regular Si-Si bond with added 2 F near the interface of nitrided SiO2 on Si(001), 1.2 Å deep in Si, measured from interface 1; r2SCAN (remark: one site in one model; not checked against measurements); binding energy (positive if bound) relative to 2 separate atoms of interstitial F 8.7 Å into the Si (Fermi level at the VBM of Si) 3.46 eV; binding energy (positive if bound) relative to 2 separate atoms of interstitial F 8.7 Å into the Si (Fermi level at mid-gap of Si) 4.22 eV; binding energy (positive if bound) relative to 2 separate atoms of interstitial F 8.7 Å into the Si (Fermi level at the CBM of Si) 4.24 eV